Simulation summary

compound & system & functional & remark & mean ICOHP for O-Au pairs where the added O binds to 3 Au [eV] & ICOBI_avg (O–Au) for added O with 3 O–Au bonds \\
\hline
initially bare Au(111), after adsorbing 10.3 O per nm² & 0.87 nm² cell & r2SCAN+rVV10 & a rebuilt layer, which a real surface needn't reach; from a provisional projection & -2.92 & 0.40 \\